1. Sb_Mg-doped MgZnO2 (Pmc21) at 12.5% site fraction, 2.6×10²¹ Sb/cm³, ordered alloy, periodic neutral dopants, undoped r2SCAN lattice, site symmetry m, no SOC: TASK on r²SCAN geometries (remark: not checked against measurements; the host is distorted throughout the cell; another form is close in energy, and other methods may prefer it) mean energy of the minority-spin Sb p level in the conduction band (above the valence band edge) 5.25 eV, bottom of the minority-spin Sb p level in the conduction band (above the valence band edge) 4.37 eV, top of the minority-spin Sb p level in the conduction band (above the valence band edge) 7.13 eV, filling of the minority-spin Sb p level in the conduction band 0.0 %, share on Sb of the minority-spin Sb p level in the conduction band 42 %